First-principles data

Crystal & Case & Theory & Remark & Base-10 logarithm of the desorption rate constant in s⁻¹ at 200 °C & Base-10 logarithm of the desorption rate constant in s⁻¹ at 300 °C & Base-10 logarithm of the desorption rate constant in s⁻¹ at 400 °C \\
\hline
surface-bound AlCl2I on aluminum-terminated Ni2Al3(10-11) & - & detailed balance with unit sticking on rev-vdW-DF2 & this method missed its lab check on binding energies & -11.0 & -6.2 & -2.8 \\
CH$_3$CH(CH$_3$)CH$_3$* on Al-terminated D0₂₃ (tI16) ZrAl$_3$(110) & - & detailed balance with unit sticking on rev-vdW-DF2 & this method missed its lab check on binding energies & 11.7 & 12.2 & 12.5 \\
IrO$_3$ adsorbed on the Ir(100) surface & - & detailed balance with unit sticking on RPBE//rev-vdW-DF2 & the same calculation in rev-vdW-DF2 missed its lab check on binding energies; some starts fell apart, so it may be short-lived & -6.8 & -2.4 & 0.7 \\
Ru(chd)(CO)3 adsorbed on Al/Ru-terminated RuAl(110) & chd: 1,3-cyclohexadiene & detailed balance with unit sticking on r2SCAN+rVV10//rev-vdW-DF2 & the same calculation in rev-vdW-DF2 missed its lab check on binding energies; the slab's lower magnetic state isn't used & -25.6 & -17.6 & -11.9 \\